Calculated properties

crystal	symmetry	case	theory	tensile surface stress averaged over directions [N/m]
KSn2Cl5 (102) surface	#140	top layer Sn, then Cl	r2SCAN+rVV10	0.1
CaMgB14	Imma	(011) surface, ending in CaB2 over 2 B	r2SCAN	-1.0
La6Sb5Te (10-1) surface	#12	top layer La6Sb5Te, then La6Sb5Te	r2SCAN+rVV10	0.9
zinc-blende MgSe (110) surface	-	top layer MgSe, then MgSe	r2SCAN+rVV10	0.1
YbIrIn5 (001) surface	#123	top layer a half-occupied layer of Ir, then 2 In	r2SCAN	-1.1
PrCuGe2 (131) surface	#63	top layer Cu, then Ge	r2SCAN	2.0
AgTaO(SeO3)2	Cmcm	(110) surface, ending in O over half a plane of Ag, Se and 3 O	r2SCAN+rVV10	-0.2
Sc3S2 (0001) surface	#166	top layer Sc, then S, Sc and S	r2SCAN	0.5
BaSn2Sb2	R-3m	(0001) surface, ending in Sn over Sb	r2SCAN+rVV10	0.6
rock-salt ScN (100) surface	-	top layer ScN, then ScN	r2SCAN	3.1
SnTe2S6 (100) surface	#12	top layer Te, then 2 S	r2SCAN+rVV10	0.2
Eu3Pd4As4 (112) surface	#47	top layer As, then As and EuPd	r2SCAN	0.8
ScPtP (100) surface	#62	top layer Sc, then Pt	r2SCAN	-0.5
MnNb3S6 (10-10) surface	#182	top layer a half-occupied layer of Nb2S4, then MnNb2S4	r2SCAN	0.0
NbPtSi	Pnma	(100) surface, ending in Nb over Pt	r2SCAN	-1.2
Cd2ZnS3 (010) surface	#44	top layer CdS, then ZnS	r2SCAN	0.2
laihunite (Fe3Si2O8)	-	(101)-oriented surface, top layer O, then O and SiO2	r2SCAN+U	-0.4
orthorhombic Ta2NiSe5 (021) surface	-	top layer Se, then Se, Ta, Ni and Se	r2SCAN+rVV10	0.3
MgZr6N (-112) surface	#2	top layer 3 Zr, then MgN	r2SCAN	1.6
BiAuOTe (001) surface	#129	top layer a half-occupied layer of Au, then Te	r2SCAN	-4.1
MoAl5 (11-20) surface	#182	top layer 3 Al, then Mo2Al4	r2SCAN	1.2
BaRh2Ge4S6 (010) surface	#61	top layer a half-occupied layer of Ba, then S	r2SCAN	-0.3
La2Pd2In (100) surface	#127	top layer a half-occupied layer of In, then Pd	r2SCAN	0.4
1:2 ordered perovskite Ba3MgNb2O9 (01-12) surface	-	top layer a half-occupied layer of O, then BaNbO	r2SCAN	0.7